Simulation summary

Within HSE06 on r2SCAN geometries, an O atom (bonded to 1 In and 2 Zn; to 1 In, 1 Ga and 2 Zn without the defect; 2.89 Å from the defect) at an O vacancy holding one H (charge +1; as H on metal; the missing O was bonded to 1 In, 2 Ga and 1 Zn; nearest metals Ga at 2.0 Å, Ga at 2.0 Å, Zn at 2.1 Å, In at 2.4 Å and Zn at 3.7 Å) in low-density a-InGaZnO$_4$ model with ρ = 5.24 g·cm⁻³ (remark: such values missed their lab check; a learned potential made the glass; the structure isn't a minimum in HSE06) is found to have a quadrupole coupling C_Q of ¹⁷O of 3.15 MHz.